At the r²SCAN+rVV10 level, the (111) surface of Fe2TiSi (Fm-3m) (no spin) (remark: may be polar) shows a surface energy γ of 3.84 J/m2.